r²SCAN predicts that Al substituting for Ru at the Σ7 (321)[-111] symmetric tilt grain boundary in CsCl-type RuAl (1.0 solute atoms per nm²) (remark: not checked against measurements) has a segregation energy at the most favorable site relative to the corresponding bulk RuAl site, negative if segregating of -0.60 eV.